compound & space group & system & theory & remark & result \\
\hline
the gas-phase reaction Cu(OEt) → Cu(OH) + C2H4 & - & - & transition-state theory on ωB97M-V//PBE0-D3(BJ) & not checked against measurements & log10 k∞ (s⁻¹) at 200 °C -12.5; log10 k∞ (s⁻¹) at 300 °C -8.0; log10 k∞ (s⁻¹) at 400 °C -4.8 \\
180° (100) wall between ferroelectric domains of Pca21 orthorhombic ZrO$_{2}$ & - & tetragonal distortion pattern preserved, polar layers aligned, strain perpendicular to the polar axis of +1.5% along a and 0% along b & DFT (r2SCAN) & not checked against measurements & areal energy density of the domain wall 185.6 mJ/m²; DW motion barrier for a uniform one-step displacement of the whole wall, O confined to its cation tetrahedron 72.7 mJ/m²; change of P across the DW, with O remaining inside its cation tetrahedron 95.9 μC/cm2 \\
intermetallic Al$_{3}$Sc & Pm-3m & V_Al–B complex, B with 4 Al and 4 Sc neighbors, incl. Al vacancy formation, μ_B from B$_{2}$H$_{6}$ with H$_{2}$ as product, μ_Al from pure Al & r²SCAN+rVV10 on rescaled r²SCAN geometries & not checked against measurements & solution energy without ZPE correction 2.34 eV; dissolution energy with r2SCAN zero-point correction 1.95 eV \\
OH-terminated α-Al$_{2}$O$_{3}$(0001) with 15.3 bridging OH nm⁻² & - & band of the skeletal bend at Al bonded to six O (mixed with the Al-O stretch of OH bonded to two Al and Mo; Al-O stretch of O bonded to two Al and Mo; one mode per cell) at the reacting site after the step O-H* + O-MoF5* → (O)2MoF4* + HF (earlier: MoF6 binds at O-H and loses F as HF), simulation cell of 1.4 nm² & r²SCAN+rVV10 & such values missed their lab check in r2SCAN+rVV10; the product may have lower forms; less sure, as it couples to atoms that were held & harmonic normal-mode frequency 646 cm⁻¹ \\
SiH* on Rh(111) & - & A = 1.01 nm² & rev-vdW-DF2 & - & average formation energy per adsorbate at a coverage of 1.0 nm⁻², relative to gas-phase SiH$_{4}$ and H$_{2}$ -1.85 eV; average formation energy per adsorbate at a coverage of 4.0 nm⁻², relative to gas-phase SiH$_{4}$ and H$_{2}$ -1.88 eV; average formation energy per adsorbate at a coverage of 6.0 nm⁻², relative to gas-phase SiH$_{4}$ and H$_{2}$ -1.89 eV; average formation energy per adsorbate at a coverage of 7.9 nm⁻², relative to gas-phase SiH$_{4}$ and H$_{2}$ -1.85 eV; average formation energy per adsorbate at a coverage of 9.9 nm⁻², relative to gas-phase SiH$_{4}$ and H$_{2}$ -1.72 eV; average formation energy per adsorbate at a coverage of 12.9 nm⁻², relative to gas-phase SiH$_{4}$ and H$_{2}$ -1.39 eV \\
graphite(0001) & - & one impact of a neutral 14 eV Ar atom, incident at 60° from the normal, on a line that passes 1.74 Å from C at the top and 1.03 Å from C at the top, slab at 0 K & r²SCAN molecular dynamics & not checked against measurements; one trajectory, not a mean & number of target bonds broken and not re-formed 0.00 \\
elementary step *SiF → *F + *Si on Ir(211) & - & - & rev-vdW-DF2 & this method missed its lab check & activation energy from the adsorbed reactant 1.92 eV \\
aqueous conversion of [Cu(C2H8N2)(OH)] (distorted T-shaped, singlet, ligand bound by 2 amine N) to [Cu(C2H8N2)(OH)] (linear, singlet, ligand bound by 1 amine N) & - & ligand, in any protonation state: ethylenediamine & ωB97M-V/SMD//B3LYP-D4 with no outer waters & not checked against measurements & standard free energy change ΔG° at 25 °C -0.8 kJ/mol \\
Cu (111), bare & - & reaction Hf(NMe2)4 → C8H23HfN4* + H* (by C-H scission; Hf(NMe2)4 = tetrakis(dimethylamido)hafnium) at a full inhibitor layer of diethyl sulfide (bound by Et2S → C4H9S* + ½ H2; 2.7 per nm²), less one molecule per cell,, supercell area of 1.48 nm² & r²SCAN+rVV10 & - & QTAIM charge of the reacting Cu atom at the transition state 0.06 e; QTAIM charge of the reacting C atom at the transition state 0.59 e; QTAIM charge of the reacting H atom at the transition state -0.28 e \\
Y on W's site in amorphous W2N & - & mean over sites & DFT (r2SCAN) & not checked against measurements; a learned potential made the glass; only 2 sites gave a value; sites were chosen for an easy hop of the host's atom & migration barrier into a neighboring W vacancy 0.56 eV; activation energy of the vacancy hop relative to that of W itself (difference in barriers minus vacancy binding) -2.64 eV \\
zinc-blende SiGe & - & complex formed by fluorine at an interstitial site and oxygen at an interstitial site, an ordered alloy, charge -1, Cs symmetry, local vibrational mode: the 4th highest of 7 found about its light atoms, mostly of atoms other than the defect's O and F & DFT (r2SCAN) & the defect has a further local mode, which wasn't calculated & mode KE fraction on one Si (1.63 Å from defect O) 0.75; fraction of the mode's kinetic energy on a nearby Ge atom (larger contribution of 2 such atoms) 0.07; normalised kinetic energy distribution (KED) weight of the Ge atom contributing less to the mode out of 2 nearby 0.07 \\
low-density amorphous InGaZnO$_{4}$ (5.53 g/cm³) & - & O atom (bonded to 4 In at 2.16 to 2.21 Å), pristine, quenched model 4 & LAK on r²SCAN geometries & such values missed their lab check; a learned potential made the glass & ¹⁷O quadrupole coupling constant (C_Q) 2.18 MHz \\
clean Si(001)-(2×1) & - & reaction SbH3(g) → SbH2* + H* (dissociative adsorption) at the two atoms of one dimer (bare Si and bare Si), surface supercell of 2.36 nm² & rev-vdW-DF2//r²SCAN+rVV10 & r2SCAN+rVV10 missed its lab check on barriers; a lower path may exist & activation barrier relative to the adsorbed state 0.49 eV; transition-state energy relative to the separated reactants -0.32 eV; reverse reaction barrier 2.11 eV \\
α-cristobalite SiO2(101) with 4.9 single silanols per nm² & - & band of the bend of CH bonded to two C and Hf (mixed with the C-C stretch of CH bonded to two C and Hf; the 3rd highest in wavenumber of 5 such; 2 modes per cell) at the reacting site before the step O-Hf(C5H5)(NMe2)2* → O-HfH(C5H5)(NMe2)* + MeN=CH2 (earlier: HfCp(NMe2)3 binds at O-H and loses NMe2 as HNMe2), 1.6 nm² cell & r²SCAN+rVV10 & such values missed their lab check in r2SCAN+rVV10 & harmonic vibrational frequency (intensity-weighted average) 1032 cm⁻¹; harmonic wavenumber with deuterium substituted for hydrogen 786 cm⁻¹ \\
non-crystalline In–Ga–Zn oxide with [In]:[Ga]:[Zn] = 4:2:3 & - & In atom (bonded to 5 O at 2.07 to 2.20 Å), pristine, quenched model 2 & LAK on r²SCAN geometries & such values missed their lab check, which had only other elements; a learned potential made the glass & quadrupole coupling constant C_Q of ¹¹⁵In -169 MHz \\
Hf$_{5}$Ge$_{3}$ (hafnium germanide) & P6$_{3}$/mcm & at the r2SCAN equilibrium geometry & r²SCAN + Boltzmann transport with a constant mean free path & not checked against measurements & orbital magnetoresistance with the field perpendicular to the current (three-axis average, field × mean free path = 100 T nm) 2.2 %; orbital magnetoresistance with the field perpendicular to the current (three-axis average, field × mean free path = 1000 T nm) 43 %; longitudinal orbital MR ratio [ρ(B) − ρ(0)]/ρ(0) at Bℓ = 100 T nm, three-axis mean 0.93 %; longitudinal orbital MR ratio [ρ(B) − ρ(0)]/ρ(0) at Bℓ = 1000 T nm, three-axis mean 15 % \\
Ni$_{2}$Si (nickel silicide) & Pnma & (1 1 0) face, outer planes as cut: Si/Si/Ni/Ni at depths of 0.0/0.2/0.4/0.7 Å, axes: 5.0 × 3.7 × 7.0 Å & RPBE//rev-vdW-DF2 & not checked against measurements & surface energy (at mid-range chemical potentials) 1.8 J/m² \\
non-crystalline In–Ga–Zn oxide with [In]:[Ga]:[Zn] = 2:1:1 & - & O atom (bonded to 1 In, 1 Ga and 2 Zn; 2.99 Å from the defect) at an O vacancy (charge 0; the missing O was bonded to 3 In and 1 Zn; nearest metals Zn at 1.7 Å, In at 1.8 Å, In at 2.2 Å, In at 2.6 Å and Zn at 3.5 Å) & HSE06 on r²SCAN geometries & such values missed their lab check; a learned potential made the glass; the sign means little, as η is near 1 & ¹⁷O quadrupole coupling constant (C_Q) 2.77 MHz \\
one Ni atom on free-standing monolayer 1H-MoS2 with one S vacancy in the upper face, at 4% biaxial tension & - & - & HSE06+rVV10 on r²SCAN+rVV10 geometries & not checked against measurements; assumes that the spin changes freely & through-layer migration barrier for an atom landing on the upper face, relative to its landing site 2.02 eV; energy barrier for penetration through the sheet from below, measured from the landing site 0.82 eV \\
gas-phase dissociative ionization e⁻ + BF3(NCMe) → BF2(NCMe)⁺ + F + 2 e⁻ & - & NCMe: acetonitrile & CCSD(T)//ωB97X-D3(BJ) & not checked against measurements & reaction threshold energy from thermochemistry at 0 K 12.39 eV \\
bare Mo(110) & - & intact adsorbed MoF6, coverage 0.89 per nm² & r²SCAN on r²SCAN+rVV10 geometries & at best metastable, as a reacted form is lower & work function (WF) of the surface with the adsorbed species 5.42 eV \\
Si–Si bond rupture in aqueous medium with HF$_{2}$⁻ as the etching species (silicon represented by the cluster Si(SiH$_{3}$)$_{2}$(OH)–SiH$_{3}$) & - & with 3 extra explicit water molecules and 1 M etchant, via an associative route & ωB97M-V/C-PCM//B3LYP-D4 & this method missed its lab check; rough, as its top isn't a saddle & activation free energy at 25 °C (largest rise from the reactants or any earlier minimum) 73.1 kJ/mol; base-10 logarithm of the per-bond Eyring rate in s⁻¹ at 25 °C and an etchant concentration of 1 mol L⁻¹ 0.0 \\
gas-phase oxygen transfer Ir(MeCp) + N2O → IrO(MeCp) + N2 & - & - & r²SCAN-D4//ωB97X-D3(BJ) & the same calculation in ωB97M-V missed its lab check on activation energies; strong spin-orbit coupling is left out & enthalpy barrier at 298 K with respect to the free reactants on the triplet potential energy surface -140.6 kJ/mol \\
Ru (0001), bare & - & reaction Hf(MeCp)2Me(OMe) → C14H19HfO* + H* (by C-H scission; Hf(MeCp)2Me(OMe) = methoxo(methyl)bis(methylcyclopentadienyl)hafnium) at a full inhibitor layer of ethanol (bound by EtOH → C2H5O* + ½ H2; 5.7 per nm²), supercell area of 1.57 nm² & optB88-vdW//r²SCAN+rVV10 & not checked against measurements & reaction energy before product desorption, relative to the separated reactants 0.65 eV \\
bare W(110) & - & reaction [C4H10O3P]H* + MoO2Cl2 → [C4H10O3P]MoOCl2(OH)* at a full inhibitor layer of butylphosphonic acid (bound by BuPO3H2 → PC4H10O3* + ½ H2; 5.4 per nm²), 1.48 nm² cell, gas at 10 Pa & transition-state theory on r²SCAN+rVV10 & not checked against measurements; the adsorbed precursor is ionized, so this holds only at about one per cell; with estimated vibrations & Arrhenius activation energy of the surface reaction starting from the adsorbed state at 400 °C 0.67 eV; log₁₀ of the Arrhenius prefactor for the surface reaction starting from the adsorbed state, in s⁻¹, at 400 °C 11.6; log10 of the surface reaction rate constant relative to the adsorbed state, k in s⁻¹, T = 400 °C 6.6; log10 of the forward rate per site in s⁻¹ at 400 °C, ignoring the reverse reaction 1.5 \\
rs-MgO (16-f.u. supercell, 2 Mg replaced with Be) & - & +1% equibiaxial strain in the (001) film plane, single quasirandom cell in space group P1, a ≤ b in the pseudocubic frame & DFT (PBEsol) & the same calculation in r2SCAN+rVV10 missed its lab check; r2SCAN+rVV10 missed a lab check of how strain shifts anatase's soft mode & soft-mode frequency along the a axis 385 cm⁻¹; soft phonon frequency for polarization along b 374 cm⁻¹; soft-mode frequency (E ∥ c) 450 cm⁻¹; relative weight of the soft mode in the phonon part of the permittivity (E ∥ a) 0.12; b-axis soft-mode contribution normalized to the b-axis ionic dielectric constant 0.25; soft-mode fraction of the ionic dielectric tensor component ε$_{ion}$,cc 0.09 \\
IrFCl⁺ formation from gas-phase IrFCl$_{2}$ (e⁻ + IrFCl$_{2}$ → IrFCl⁺ + Cl + 2e⁻) & - & - & r²SCAN-D4//ωB97X-D3(BJ) & not checked against measurements & reaction threshold energy from thermochemistry at 0 K 12.74 eV \\
splitting of CHCHCHCCH* into CHCCH* and C$_{2}$H$_{2}$* on the TaSi$_{2}$(10-12) surface with silicon as the outermost layer & - & - & harmonic transition-state theory on r²SCAN+rVV10//rev-vdW-DF2 & the same calculation in rev-vdW-DF2 missed its lab check on barriers; the surface itself rearranges & log10 of the reverse rate constant in s⁻¹ at 300 °C, per site at unit coverages 0.6 \\
Ca/Hf co-substituted GaN in the layered hexagonal phase, kept flat, with cation-site fractions of 25% and 25%, respectively & - & stress-free, Ga$_{24}$Ca$_{12}$Hf$_{12}$N$_{48}$ SQS supercell, one configuration & r²SCAN+rVV10 & the same calculation in HSE06 missed its lab check & calculated E$_{gap}$ (counting any defect levels) 1.6 eV \\
4H-SiC & P6$_{3}$mc & tungsten substitutional on silicon, Si(k) site, total magnetization 1 μ_B (q = +1) and 2 μ_B (q = 0) & hybrid DFT (HSE06) & from an extrapolated curve; such barriers missed their lab check, and real ones can be far lower & classical hole capture barrier at charge 0 from the configuration coordinate diagram 1.33 eV \\
AlCl3 adsorbed on β-Si3N4(0001) with 6.0 OH and 6.0 NH per nm² & - & coverage 0.67 per nm², intact & RPA@PBEsol//r²SCAN+rVV10 & not checked against measurements; counts from the monomer, though the vapour can be largely dimers; the surface is metastable, as it has a lower form; a bond of the surface opens & binding energy to the surface (negative if bound) -2.03 eV \\
Ge & - & complex formed by a substitutional nitrogen dopant and a substitutional silicon dopant, at the measured lattice, charge 0, Cs symmetry, local vibrational mode: the 3rd highest of 5, mainly a stretch of Ge-Si & DFT (r2SCAN) & - & mode frequency (harmonic) 375 cm⁻¹; ω$_{harm}$ (64-site cell, 1 k-point) 381 cm⁻¹; harmonic frequency ω with nitrogen-15 substituted for the defect's nitrogen-14 atom 374 cm⁻¹; harmonic frequency with the defect's ²⁸Si replaced by ³⁰Si 365 cm⁻¹ \\